Simulation summary

an O vacancy near the interface of orthorhombic HfO2(100) on amorphous SiO2, 5.7 Å into the orthorhombic HfO2 from interface 2, at a site bonded to 3 Hf
functional: HSE06
remark: one site in one model; a metastable level; this method missed its lab check
vertical transition level ε$_v$(-1 → -2) above the orthorhombic HfO$_2$ valence band maximum: 6.08 eV
structural relaxation energy after vertical charging, q = -1 to q = -2: 0.80 eV
vertical transition level ε$_v$(-2 → -1) above the orthorhombic HfO$_2$ valence band maximum: 4.39 eV
structural relaxation energy after vertical charging, q = -2 to q = -1: 0.90 eV
mass-weighted displacement ΔQ between charge states -1 and -2: 3.9 amu^½ Å